- bare Pt(111), Si atom (in SiH; bonded to H, and to 3 Pt of the surface) of reacted SiH4 (split into SiH (on Pt) and 3 × H (on Pt)), coverage 0.94 per nm²: r2SCAN+rVV10 (remark: other products may be lower) bond length Si-H 1.48 Å, shortest bond length Si-Pt (to the surface) 2.27 Å, longest bond length Si-Pt (to the surface) 2.28 Å, height above the adsorbate-free surface's top heavy atom 1.7 Å
- O-site F in amorphous Ga-Zn mixed oxide ([Ga]:[Zn] = 1:2), O site whose first shell was Zn at 1.95, 1.97, 2.00 and 2.02 Å, electron chemical potential at the CBM, atomic chemical potentials set by ½F₂ and ½O₂: DFT-r2SCAN (remark: a learned potential made the glass; not checked against measurements; one site in one model; includes a lasting rearrangement of the glass) formation energy (charge +1) -1.42 eV
- amorphous InGaO_x (In/Ga = 1/5), O atom (bonded to 3 Ga; 3.86 Å from the defect) at an O vacancy with two H 3.9 and 4.1 Å away (charge 0; as two H on metals; the missing O was bonded to 3 Ga; the metals nearest to the vacant site are Ga at 2.1 Å, Ga at 2.1 Å, Ga at 2.8 Å, Ga at 2.9 Å and Ga at 2.9 Å): LAK on r2SCAN geometries (remark: such values missed their lab check; a learned potential made the glass; includes a lasting rearrangement of the glass) quadrupole coupling C_Q of ¹⁷O 4.78 MHz
- Si (silicon), interstitial iron complexed with a substitutional indium atom, energetically preferred configuration in each charge state: DD-r2SCAN relaxation volume (charge +1, Fermi level at the valence band top) 17.0 Å³, relaxation volume (charge +1, Fermi level at the conduction band bottom) 14.3 Å³, slope of the formation energy with tensile biaxial strain in the (001) plane (charge +1, Fermi level at the valence band top, minimum over orientations) -146 meV/%, slope of the formation energy with tensile biaxial strain in the (001) plane (charge +1, Fermi level at the valence band top, maximum over orientations) -107 meV/%, slope of the formation energy with tensile strain under uniaxial stress along [110] (charge +1, Fermi level at the valence band top, minimum over orientations) -78 meV/%, slope of the formation energy with tensile strain under uniaxial stress along [110] (charge +1, Fermi level at the valence band top, maximum over orientations) -22 meV/%
- ZrN (zirconium nitride) (Fm3̄m), vacancy-mediated migration of rhodium, N-site substitutional–vacancy pair, vacancy also on the N site: PBEsol on r2SCAN geometries (remark: not checked against measurements; activation energies built on it missed their lab check) migration barrier (in all three dimensions) 3.31 eV, top of the highest hop in which the guest moves (above the lowest guest-vacancy pair) 2.25 eV
- hafnon (hafnium silicate), phosphorus at the silicon position complexed with fluorine at the oxygen position, defect charge of 0: DFT-r2SCAN Bader charge of Si (one atom 3.6 Å from the defect's centre) 3.15 e, Bader charge of O (one atom 3.7 Å from the defect's centre) -1.44 e, Bader charge of O (mean over 3 atoms 3.8 Å from the defect's centre) -1.47 e, Bader charge of O (mean over 2 atoms 5.3 Å from the defect's centre) -1.46 e, Bader charge of Hf (one atom 5.8 Å from the defect's centre) 2.73 e
- the reaction Sc(MeCp)3* → Sc(cyclo[C(CH2)CHCHCHCH])(MeCp)2* + H* on Al/Sc-terminated Al3Sc(111) precovered with 3.4 C2H5 per nm², 2.03 nm² cell: harmonic transition-state theory on rev-vdW-DF2 (remark: this method missed its lab check on clean surfaces' barriers; the surface itself rearranges; the layer rearranges into a higher form than its reference, and a lower one may exist; may be too fast, as any rise to the separated fragments isn't counted) log10 of the forward rate constant in s⁻¹ (200 °C) 2.9, log10 of the forward rate constant in s⁻¹ (300 °C) 4.5, log10 of the forward rate constant in s⁻¹ (400 °C) 5.7
- SiO2 on Si3N4, Si atom (bonded to 4 N at 1.66 to 1.84 Å; 2.9 Å from the defect's centre; 4.5 Å into the amorphous Si3N4 from the other interface) at a Si dangling bond (backed by three N) with Sb in place of the Si (charge 0; 6.6 Å into the amorphous Si3N4 from the interface) in a stack: DFT-HSE06 (remark: one small model of the interface) intrinsic-atomic-orbital (IAO) charge of Si (ground state) 1.43 e
- (101) surface of α-cristobalite SiO₂ with a single-silanol density of 4.9 nm⁻², etch step (*O)3SiCl + HCl(g) + H2O(g) → (*O)2SiCl2 + *OH + H2O(g) (HCl breaking the Si-O back bond, with H2O as the proton's relay), 1.63 nm² surface cell: r2SCAN+rVV10 (remark: charges from the smooth valence density) Bader charge of the reacting Si atom at the transition state 3.11 e, Bader charge of the reacting Cl atom at the transition state -0.74 e
- amorphous GaZnO_x (Ga/Zn = 2/1), Ga atom (bonded to 4 O; 3.10 Å from the defect) at interstitial H (charge -1; as H on metal; nearest metals Ga at 1.6 Å, Zn at 1.8 Å, Ga at 3.0 Å, Ga at 3.1 Å and Ga at 3.2 Å): HSE06 on r2SCAN geometries (remark: such values missed their lab check; a learned potential made the glass; usually not the lowest form at this charge; includes a lasting rearrangement of the glass) quadrupole coupling C_Q of ⁷¹Ga -23.9 MHz
- the product complex of the gas-phase protolysis PtF6 + HBr → PtBrF5 + HF, triplet: ωB97X-D3(BJ) entropy at 298 K and 1 bar relative to the separated reactants -106.1 J/(mol K), F-Br distance (shorter additional bond between the two reactants) 2.46 Å, F-Br Mayer bond order (shorter additional bond between the two reactants) 0.22, F-Br distance (longer additional bond between the two reactants) 4.35 Å, F-Br Mayer bond order (longer additional bond between the two reactants) 0.13, F-H distance (additional bond between the two reactants) 1.52 Å
- monoclinic HfO2 (P21/c), Sn on Hf's site next to Ti on Hf's site, charge 0, atom: Ti with 7 O at 1.90 to 2.31 Å, part of the defect: HSE06 ΔSCF on r2SCAN geometries (remark: such values missed their lab check, which had only other elements) core-level Ti 2p binding-energy shift (relative to Ti on Hf's site at charge 0) -0.04 eV
- reaction Al(N(CH3)2)2(Cp)* → Al(N(CH3)2)(Cp)* + N(CH3)2* on Al/Cu-terminated η2-CuAl(001) (axes b < c < a): optB88-vdW//rev-vdW-DF2 (remark: this method puts whole depositions too far uphill; an adsorbate's ring lies on the surface, and has nearly left its metal) reaction energy (each species adsorbed separately) 0.29 eV
- gas-phase dissociative ionization e⁻ + Si(NMe2)3(OiPr) → Si(NMe2)2(OiPr) + NMe2⁺ (rearranged) + 2 e⁻: B2GP-PLYP-D3(BJ)//ωB97X-D3(BJ) (remark: not checked against measurements) thermochemical threshold energy at 0 K 10.00 eV
- MgO (magnesium oxide), nitrogen at the oxygen position complexed with lithium at the magnesium position, charge -1, spin 1/2, about C4v symmetry, nucleus: O with 6 Mg at 2.07 to 2.13 Å, 3.01 Å from the atom with the most spin, mean of 4 alike: r2SCAN on HSE06 geometries (remark: in a test radical the isotropic part was over 25% off the all-electron value) isotropic ¹⁷O hyperfine coupling a 2.08 MHz, axial ¹⁷O hyperfine coupling b (A∥ = a + 2b) -0.11 MHz
- Ag (silver) (Fm3̄m), free-standing (111) slab, 0.71 nm thick,, 3-atomic-layer slab, ordered Cl adsorption on the top side at a coverage of 6.9 × 10¹⁴ atoms/cm²: DFT-r2SCAN relaxed interlayer spacing (layers 1 and 2 from the top) 2.333 Å, relaxed interlayer spacing (layers 2 and 3 from the top) 2.365 Å
- Br-covered Ir(100) at a coverage of 13.6 Br atoms/nm², starting from the clean surface, 1.18 nm² surface cell: r2SCAN+rVV10 (remark: a rebuilt layer, which a real surface needn't reach) number of broken back bonds in the cell 16
- initially bare Ge(100), with buckled dimers (p(2×2)), then modified (added O: 1.6 per nm²), recoil ejection of Ge from the surface, kick along the outward normal to the Ge atom, which has 3 Ge-Ge and 2 Ge-O bonds to the surface and lies 0.82 Å below the highest atom, 1.28 nm² cell at 0 K, one trajectory after a recoil of 5.984 eV, the departing fragment being the kicked atoms with any ligands that hung on them, less any that have broken away: r2SCAN molecular dynamics rise of the departing fragment (at 14.63 fs) 0.56 Å, rise of the departing fragment (at 27.8 fs) 1.00 Å, rise of the departing fragment (at 45.05 fs) 1.53 Å, rise of the departing fragment (at 62.99 fs) 2.03 Å, rise of the departing fragment (at 83.99 fs) 2.54 Å, rise of the departing fragment (at 110.99 fs) 3.02 Å
- a-InGaZnO₄ (6.9 OH/nm²), band of the Mo-O stretch of O bonded to Ga and Mo (mixed with the Ga-O stretch of O bonded to Ga and Mo; bend of OH bonded to two Zn; one mode per cell) at the reacting site before the step O-MoO2Cl* + H2O → O-MoO2(OH)* + HCl (earlier: MoO2Cl2 binds at O-H and loses Cl as HCl), cell area 1.2 nm²: DFT-PBEsol (remark: one small patch, and a learned potential made the glass) mean length of the stretching bonds 1.826 Å
- amorphous In-Ga-Zn-O (In:Ga:Zn = 3:1:1), In atom (bonded to 5 O and 1 H; to 6 O without the defect; 2.00 Å from the defect) at interstitial H (charge -1; as H on metal; nearest metals In at 1.9 Å, In at 2.0 Å, Zn at 2.7 Å, Ga at 2.9 Å and In at 3.4 Å): DFT-r2SCAN (remark: such values missed their lab check, which had only other elements; a learned potential made the glass; usually not the lowest form at this charge) quadrupole coupling C_Q of ¹¹⁵In 187 MHz, field-gradient asymmetry η 0.19
- MoS2, recoiling S atom, 2H polytype, bonded to 3 Mo, 150-atom cell at 0 K, at r2SCAN+rVV10's lattice, kicked along [-1 0.04 0.96 0.42], 4° from pointing at a bonded neighbour, on a line that passes 0.2 Å from the Mo atom 2.4 Å ahead: r2SCAN molecular dynamics (remark: not checked against measurements; from the kinematics of one head-on collision with a free atom) minimum H ion energy to give the threshold recoil (for any lasting damage) 200 eV, minimum He ion energy to give the threshold recoil (for any lasting damage) 60.0 eV, minimum B ion energy to give the threshold recoil (for any lasting damage) 31.4 eV, minimum F ion energy to give the threshold recoil (for any lasting damage) 25.4 eV, minimum Ar ion energy to give the threshold recoil (for any lasting damage) 24.0 eV, minimum As ion energy to give the threshold recoil (for any lasting damage) 28.2 eV
- reaction MoHCp(CO)3* → MoH(cyclo[CCHCHCHCH])(CO)3* + H* on Mo(110) precovered with 11.4 O per nm², surface cell area 1.75 nm²: harmonic transition-state theory on rev-vdW-DF2 (remark: this method missed its lab check on clean surfaces' barriers; a bond is so stretched that an adsorbate may be little more than its pieces; it may split as it lands; the layer has a lower arrangement that the search missed; the barrier may be far too high, as the path may not begin at the reactant's lowest pose; may be too fast, as any rise to the separated fragments isn't counted) log10 of the forward rate constant in s⁻¹ (200 °C) -10.9, log10 of the forward rate constant in s⁻¹ (300 °C) -6.8, log10 of the forward rate constant in s⁻¹ (400 °C) -3.9
- antipolar Pbca-HfO₂ with 6.25% of the host cations replaced by barium and 12.5% by niobium, 0 GPa, Hf₂₆Nb₄Ba₂O₆₄ quasirandom supercell, single configuration: DFT (LDA) (remark: not checked against measurements) energy relative to the polar Pca21 phase -20.1 meV per formula unit
- Al(C₂H₅)₃* → Al(C₂H₅)₂* + C₂H₅* on Al/Rh-terminated RhAl(110) with 15.8 Rh/nm² preadsorbed, surface cell area 1.01 nm²: rev-vdW-DF2 (remark: this method missed its lab check on clean surfaces' barriers) energy of the transition state relative to the gas-phase reactant -2.99 eV, energy of the transition state less that on the clean surface, both relative to the gas -1.50 eV